Simulation summary

compound, system, method, remark, result
Bi solute at the Σ5(210)[001] STGB in bcc Mo, solute coverage of one atom per 0.89 nm², r2SCAN meta-GGA, only its sign was checked against measurements, "Rice-Wang change in work of separation per solute atom, solute left in its as-cleaved position (negative if embrittling) -2.32 eV; areal change in separation energy caused by the solute, with no solute rearrangement to other sites on the fracture surface -0.42 J/m²"
Au at the Σ13 (320)[001] symmetric tilt grain boundary in fcc Cu, one solute atom per 0.69 nm², RPBE, only its sign in r2SCAN was checked against measurements, "Rice-Wang change in work of separation per solute atom, solute at its most stable site on either fracture surface (negative if embrittling) -0.11 eV"
B at the Σ5 (001) twist GB in bcc W, solute coverage of one atom per 1.00 nm², r2SCAN meta-GGA, only its sign was checked against measurements, "Rice-Wang change in work of separation per solute atom, solute at its most stable site on either fracture surface (negative if embrittling) 0.36 eV; change in work of separation per area, solute in the most favourable surface site on either side of the fracture 0.06 J/m²"
Cu-doped Σ3 (111)[1-10] symmetric tilt grain boundary in bcc Ta, solute coverage of one atom per 0.76 nm², RPBE, only its sign in r2SCAN was checked against measurements, "Rice-Wang change in work of separation per solute atom, solute at its most stable site on either fracture surface (negative if embrittling) -0.15 eV"
interstitial B at the Σ3 (111)[1-10] STGB in fluorite NiSi2, solute coverage of one atom per 0.88 nm², RPBE, not checked against measurements; on the faces it's nearly two separate defects, "Rice-Wang change in work of separation per solute atom, solute at its most stable site on either fracture surface (negative if embrittling) 1.02 eV"
substitutional P on the Ni sublattice at the NiAl(110)/bilayer graphene coincidence interface, "1 solute atom/1.04 nm², supercell matching 9:20 surface cells, rotation θ = 30°, ε(graphene) = 0.8%, -1.2%", r2SCAN+rVV10, "the same calculation in r2SCAN missed its lab check; an idealized interface, with no sites tried inside the graphene", "Δ(2γ_int) per solute atom in the Rice-Wang model, solute on the NiAl fracture surface (negative = embrittling) -0.06 eV; W_sep(segregated) − W_sep(clean) per unit area, solute on the NiAl fracture surface -0.01 J/m²"
Mo substituting for Co at the coincidence interface of Si-terminated CoSi2(111) with Ta-terminated WC-type TaN(0001), "one solute atom per 0.86 nm², matched at 7:12 surface cells, rotated by 10.9°, TaN strained by -2.2% and -2.2%", DFT (PBEsol), "the same calculation in r2SCAN missed its lab check; an idealized interface, with no sites tried inside the TaN; the conductor would break within itself first", "Δ(2γ_int) per solute atom in the Rice-Wang model, solute on the TaN fracture surface (negative = embrittling) 2.46 eV"
C at the coincidence interface of Ir(111) with O-terminated α-quartz SiO2(0001), "one solute atom per 0.83 nm², matched at 13:4 surface cells, rotated by 13.9°, SiO2 strained by -0.4% and -0.4%", RPBE, "the same calculation in r2SCAN missed its lab check; an idealized interface, with no sites tried inside the SiO2; the partner has distorted; may depend strongly on the coverage; the fracture surfaces are metastable; the bare oxygen-rich face may have a lower form", "Rice-Wang change in cleavage work per impurity atom (negative when embrittling), impurity left on the Ir side of the cleaved interface 0.53 eV"